First-principles data

WRh2Al (P4/mmm), +2% isotropic strain within the (100) plane
functional: DFT (PBEsol)
cell volume per atom: 14.3 Å^3/atom

PdF2 (P4_2/mnm), at the lattice parameters of NiF2
functional: DFT (PBEsol)
wavenumber of the lowest-lying optical phonon at the Brillouin zone centre (negative if imaginary): -190.5 1/cm